DFT results

Task: estimate the r2SCAN+U result for Ba3In2PuO9 [P-3m1].
Answer: Ba 5p PDOS per atom integrated over occupied states 5.9, VBM-referenced center of mass of the occupied Ba 5p partial DOS -11.09 eV, In 5s PDOS per atom integrated over occupied states 0.6, VBM-referenced center of mass of the occupied In 5s partial DOS -5.19 eV, In 5p PDOS per atom integrated over occupied states 0.8 and VBM-referenced center of mass of the occupied In 5p partial DOS -3.27 eV